Within DFT-r2SCAN, Hf on Cu's site at the coherent twin boundary on (111) in Cu (space group Fm-3m) (remark: this method missed its lab check) is found to have a change in fault energy per 1% of sites, estimated for a dilute random solid solution of -0.5 mJ/m².

Y substituting for Ru at the I1 intrinsic stacking fault on (0001) in ruthenium (space group P6_3/mmc, No. 194) was studied in DFT-r2SCAN (remark: this method missed its lab check; the reference site may not be converged), where its change in fault energy per 1% of sites, estimated for a dilute random solid solution equals -29.5 mJ/m².